Formula, System, Theory, Remark, "Standard deviation of the whole ESR pattern from In, Ga and H hyperfine splittings (mean over 29 sites) [mT]", "Standard deviation of the whole ESR pattern from In, Ga and H hyperfine splittings (lowest of 29 sites) [mT]", "Standard deviation of the whole ESR pattern from In, Ga and H hyperfine splittings (highest of 29 sites) [mT]", "Scatter (1σ) of the standard deviation of the whole ESR pattern from In, Ga and H hyperfine splittings (over 29 sites) [mT]"
a-InGaZnO₄ at a low density of 5.24 g/cm³, O vacancy holding one H (charge 0; with one electron trapped on metals), DFT (r2SCAN), not checked against measurements; a learned potential made the glass; such forms are almost never the stable ones; some sites may ionize in a larger cell; some sites aren't minima in HSE06; some sites have a separate and much higher structure than the next lower charge's, 335.9, 41.6, 729.7, 247.8